Computed values

## wurtzite AlN co-doped with Ca (16.7% of cation sites) and Zr (16.7% of cation sites), (0001) layer biaxially strained by -1%, one Al32Ca8Zr8N48 quasirandom cell, no configurational averaging
r²SCAN+rVV10 results
N effective coordination number: 3.5
average first-shell bond length of N: 1.941 Å